Computed values

[PET-OMat-S (machine-learned potential)] GaAl3Sr in Cmme: formation energy per atom = -0.3 eV per atom
[GGA-PBEsol] ordered KTa0.5Nb0.5O3 in P4/mmm, [100], [001] shear strain component = +3.6% (remark: doubtful): me* = 0.39 m0